The Mössbauer signal from 193Ir nuclei in monoclinic Al3Ir2Sr2 [C2/m] was studied in r²SCAN, where its Ir IS vs. Ir metal equals 0.94 mm/s. The Mössbauer signal from 193Ir nuclei in orthorhombic AlIr2Y2Zn [Ibam] was studied in r²SCAN, where its Ir IS vs. Ir metal equals 1.89 mm/s. Within r²SCAN, the 193Ir Mössbauer spectrum of MoNiIr2 [Pmmn] is found to have an Ir IS vs. Ir metal of 0.91 mm/s. Within r²SCAN, the Mössbauer signal from 193Ir nuclei in tetragonal In5IrPd4 [P4/mmm] is found to have an Ir IS vs. Ir metal of -1.44 mm/s. The Mössbauer signal from 193Ir nuclei in monoclinic IrPt3Sn4 [P2/m] was studied in r²SCAN, where its Ir IS vs. Ir metal equals -0.34 mm/s. The Mössbauer signal from 193Ir nuclei in tetragonal IrO5Rb4 [I4] was studied in r²SCAN, where its Ir IS vs. Ir metal equals 0.88 mm/s. Within r²SCAN, the Mössbauer signal from 193Ir nuclei in monoclinic Ba3BiIrO9Ru [Cc] is found to have an Ir IS vs. Ir metal of -0.84 mm/s. Within r²SCAN, the Mössbauer signal from 193Ir nuclei in tetragonal Cs3F7Ir [P4/mbm] is found to have an Ir IS vs. Ir metal of -1.60 mm/s. The Mössbauer signal from 193Ir nuclei in hexagonal Ir3Zr5 [P63/mcm] was studied in r²SCAN, where its Ir IS vs. Ir metal equals 2.13 mm/s. The Mössbauer signal from 193Ir nuclei in monoclinic Br3Ir [C2/m] was studied in r2SCAN+rVV10, where its Ir IS vs. Ir metal equals -1.68 mm/s. The Mössbauer signal from 193Ir nuclei in tetragonal Ga2IrZr2 [P4/mnc] was studied in r²SCAN, where its Ir IS vs. Ir metal equals -0.09 mm/s. The Mössbauer signal from 193Ir nuclei in orthorhombic IrPtRh2 [Pmmm] was studied in r²SCAN, where its Ir IS vs. Ir metal equals 0.42 mm/s. The Mössbauer signal from 193Ir nuclei in tetragonal IrZn8 [I4/mmm] was studied in r²SCAN, where its Ir IS vs. Ir metal equals -0.91 mm/s. Within r²SCAN, the Mössbauer signal from 193Ir nuclei in cubic IrPTe [P213] is found to have an Ir IS vs. Ir metal of -0.19 mm/s. The Mössbauer signal from 193Ir nuclei in monoclinic In2IrSr8 [C2/m] was studied in r²SCAN, where its Ir IS vs. Ir metal equals 1.70 mm/s. The Mössbauer signal from 193Ir nuclei in cubic IrMgPtZr [F-43m] was studied in r²SCAN, where its Ir IS vs. Ir metal equals 1.18 mm/s and its quadrupole splitting ΔEQ of Ir equals 0.00 mm/s. The Mössbauer signal from 193Ir nuclei in orthorhombic Al4Ba2IrPt [Amm2] was studied in r²SCAN, where its Ir IS vs. Ir metal equals 1.08 mm/s. Within r²SCAN, the Mössbauer signal from 193Ir nuclei in cubic IrMgTb4 [F-43m] is found to have an Ir IS vs. Ir metal of 2.76 mm/s. Within r²SCAN, the Mössbauer signal from 193Ir nuclei in orthorhombic IrPdZn6 [Pmm2] is found to have an Ir IS vs. Ir metal of -0.56 mm/s. The Mössbauer signal from 193Ir nuclei in monoclinic F5Ir [C2/c] was studied in r2SCAN+rVV10, where its Ir IS vs. Ir metal equals -0.75 mm/s. The Mössbauer signal from 193Ir nuclei in rhombohedral Ir3La2Rh [R-3m] was studied in r²SCAN, where its Ir IS vs. Ir metal equals 1.18 mm/s. Within r²SCAN, the Mössbauer signal from 193Ir nuclei in tetragonal CIrPtY2 [P4/mmm] is found to have an Ir IS vs. Ir metal of 1.56 mm/s. Within r²SCAN, the Mössbauer signal from 193Ir nuclei in orthorhombic GaIrPtZn [Pmmm] is found to have an Ir IS vs. Ir metal of -1.36 mm/s. The Mössbauer signal from 193Ir nuclei in tetragonal Ba2GeIrPt [P4/nmm] was studied in r²SCAN, where its Ir IS vs. Ir metal equals -0.53 mm/s. The 193Ir Mössbauer spectrum of La2Mg4IrPt [Amm2] was studied in r²SCAN, where its Ir IS vs. Ir metal equals 1.72 mm/s. The Mössbauer signal from 193Ir nuclei in cubic GaGeIr [F-43m] was studied in r²SCAN, where its Ir IS vs. Ir metal equals 0.72 mm/s and its quadrupole splitting ΔEQ of Ir equals 0.00 mm/s. Within r²SCAN, the 193Ir Mössbauer spectrum of ZrFeIrAl [F-43m] is found to have an Ir IS vs. Ir metal of 0.81 mm/s and a quadrupole splitting ΔEQ of Ir of 0.00 mm/s. Within r2SCAN+rVV10, the 193Ir Mössbauer spectrum of IrPSeS3 [C2/m] is found to have an Ir IS vs. Ir metal of -0.85 mm/s. Within r²SCAN, the Mössbauer signal from 193Ir nuclei in hexagonal AsIrY [P-62m] is found to have an Ir IS vs. Ir metal of -0.73 mm/s. Within r²SCAN, the 193Ir Mössbauer spectrum of HfCoIrGa [F-43m] is found to have an Ir IS vs. Ir metal of 0.78 mm/s. The Mössbauer signal from 193Ir nuclei in cubic IrMgNbRh [F-43m] was studied in r²SCAN, where its Ir IS vs. Ir metal equals 1.21 mm/s and its quadrupole splitting ΔEQ of Ir equals 0.00 mm/s. The Mössbauer signal from 193Ir nuclei in orthorhombic BaIn3Ir [Pnma] was studied in r²SCAN, where its Ir IS vs. Ir metal equals -0.39 mm/s.